Calculated properties

With optB88-vdW//rev-vdW-DF2, we obtain for Cu(CF3C(O)CC(CF3)O)(cod) adsorbed on Al/Cu-terminated η2-CuAl(001) (axes b < c < a) (cod: 1,5-cyclooctadiene) (remark: the same calculation in rev-vdW-DF2 missed its lab check; some starts fell apart, so it may be short-lived) a formation energy referenced to solid Cu and gas-phase CH4, H2O, HF and H2 of 14.97 eV.
With HSE06-D3(BJ)//r2SCAN+rVV10, we obtain for the etch step (*Si)2SiBr2 → the surface without it + SiBr2(g) (SiBr2 leaving; once the site has reacted with 1 HBr) on H-terminated Si(100)-(2×1) (one H per dimer atom) (1.18 nm² surface cell) (remark: its k-points omit Γ, so the gap may be too wide) a calculated energy gap E_g of the thin slab with its surface states prior to the reaction of 2.16 eV, an E_HOMO (slab, before reaction, vs. vacuum) of -5.67 eV, an E_LUMO (slab, before reaction, vs. vacuum) of -3.51 eV, a calculated E_g (thin slab with surface states, after the step, any gaseous product desorbed) of 1.39 eV, an E_HOMO − E_vac of the slab (after the step, any gaseous product desorbed) of -5.59 eV and a bottom of the slab's unoccupied states relative to vacuum at the end of the step, with any evolved gas removed of -4.20 eV.
With LAK on r2SCAN+rVV10 geometries, we obtain for heavily P-doped γ-InSe (R3m), [P] = 5.3×10²⁰ cm⁻³ (3.12% of Se sites) (bulk, supercell with neutral dopants, site next to 3 In in the lower (−z) half-layer, fixed undoped r2SCAN+rVV10 lattice, Wyckoff site symmetry 3m, spin-orbit coupling omitted) (remark: the same calculation in HSE06 missed its lab check; another form is close in energy, and other methods may prefer it) an optical (conductivity) effective mass of holes in the c direction (undoped host, RBA, same carrier density) of 0.254 mₑ and a m_opt,⊥c of the pristine host under rigid-band hole doping to the same carrier concentration of 1.41 mₑ.
Calculations on intermediate 1 in the scission of the W-O bond of WO3 (cluster model WO2(OH)-OWO2OH) by H3PO4 in an aqueous medium (no further explicit waters, etchant at 1 mol/L, a path on which the metal first binds the new group; at this point: with the bond whole and a new group other than water on the metal) with B3LYP-D4/C-PCM yield an interatomic distance r(W-O) for the bond to the departing group of 1.934 Å.
With PBEsol ΔSCF on r2SCAN+rVV10 geometries, we obtain for a surface Mg atom (bonded to 4 O, and to F of the adsorbate; 0.1 Å below the adsorbate-free surface's top heavy atom; one of 2 alike) beside the adsorbed product of the step WF6 → WF5* + F* on bare MgO(100) (coverage 0.71 per nm²) (remark: its lab check passed, but had no case like this; its calibration, in a metal, may not carry over; the product may have lower forms) a binding energy E_b of the magnesium 2p3/2 level with respect to the vacuum level of the surface without adsorbates (calibrated to one measured line) of 54.19 eV.
With HSE06-D3(BJ)//r2SCAN+rVV10 with a CCSD(T) cluster correction, we obtain for the etch step (*O)2SiF2 + ClF3(g) → (*O)SiF3 + *OClF2 (ClF3 breaking the Si-O back bond; once the site has reacted with 1 HF) on SiO2 (amorphous, F coverage 4.1 nm⁻²) (Si site, starting coordination 2 F (1.56, 1.57 Å) + 2 O (1.60, 1.60 Å), rupture of the 1.60 Å bond, lateral cell area 1.45 nm²) (remark: r2SCAN+rVV10 missed its lab check on barriers; a lower path may exist; one patch of a glass that a learned potential made; one site of one small amorphous model; the surface is metastable, as it has a lower form) an E(TS) − E(adsorbed reactants) of 0.83 eV, a saddle-point energy relative to the separated-reactant asymptote of 0.53 eV, an activation energy of the reverse reaction of 0.87 eV and an overall activation energy (maximum energy increase from any state to any subsequent state) of 0.83 eV.
With RPBE//rev-vdW-DF2, we obtain for SiHCl3 on Si-terminated Mo3Si(110) with 5.9 I atoms per nm² preadsorbed (surface cell area 1.35 nm²) (remark: the same calculation in rev-vdW-DF2 missed its lab check on clean surfaces) an adsorption energy E_ads (negative = bound) of 0.16 eV.
Calculations on hexagonal zinc oxide (space group No. 186) (wurtzite-type, under isotropic tension) with HSE06 on r2SCAN geometries (remark: on a coarse k-mesh that may miss the band edges) yield a band gap at the r2SCAN maximum stress of 1.77 eV.
With GGA-PBEsol, we obtain for Lu-doped tetragonal (P42/nmc) Hf0.5Zr0.5O2 with Lu on 6.25% of cation sites and compensating vacancies on 1.56% of O sites (lattice-matched to the polar phase's (001) plane under -2% biaxial strain, own minimum-energy orientation, cation disorder from a single Hf15Zr15Lu2O63 SQS) (remark: the same calculation in r2SCAN+rVV10 missed its lab check) an energy referenced to the polar Pca21 film of 13.0 meV per formula unit.
With r²SCAN, we obtain for the complex formed by a scandium atom occupying a gallium lattice site and a native nitrogen interstitial in hexagonal gallium nitride (charge -1, C1 symmetry, atom: the defect's N, with 1 N, 2 Ga and 1 Sc as neighbours) (remark: the structure may be metastable in r2SCAN) an Einstein frequency along the stiffest axis (all other atoms fixed) of 954 1/cm, a single-atom vibrational frequency along the axis of intermediate stiffness with all other atoms frozen of 629 1/cm and a ν̃_E (softest axis, all other atoms fixed) of 386 1/cm.
With G0W0@ωB97X-D3(BJ)//ωB97X-D3(BJ), we obtain for gaseous MoF2 (name: molybdenum difluoride) (remark: not checked against measurements) a binding energy of occupied level 1 counted down from the HOMO, degenerate levels counted once of 9.0 eV, a binding energy of occupied level 2 counted down from the HOMO, degenerate levels counted once of 9.1 eV, a binding energy of occupied level 3 counted down from the HOMO, degenerate levels counted once of 10.2 eV, a binding energy of occupied level 4 counted down from the HOMO, degenerate levels counted once of 14.3 eV, a binding energy of occupied level 5 counted down from the HOMO, degenerate levels counted once of 14.7 eV and a binding energy of occupied level 6 counted down from the HOMO, degenerate levels counted once of 15.3 eV.
Calculations on GaMe3 adsorbed on AlN(0001), with OH on three in four of the top Al atoms and H2O on the rest (adsorbed as the whole molecule, 1.00 per square nanometre) with HSE06-D3//r2SCAN+rVV10 (remark: not checked against measurements; the slab has an unscreened polarization field; the surface is metastable, as it has a lower form; a bond of the surface opens) yield an adsorption energy (negative if bound) of -0.88 eV.